PBE0 gives the Zr_Hf–C_O pair in baddeleyite-type hafnium oxide a binding energy E_b (positive means attraction) for (C_O-Zr_Hf) (q = +4) formed from C_O (q = +4) + Zr_Hf (q = 0) of 0.04 eV, a binding energy E_b (positive means attraction) for (C_O-Zr_Hf) (q = +3) formed from C_O (q = +3) + Zr_Hf (q = 0) of 0.05 eV, a binding energy E_b (positive means attraction) for (C_O-Zr_Hf) (q = +1) formed from C_O (q = +1) + Zr_Hf (q = 0) of 0.11 eV and a binding energy E_b (positive means attraction) for (C_O-Zr_Hf) (q = -2) formed from C_O (q = -2) + Zr_Hf (q = 0) of 0.11 eV.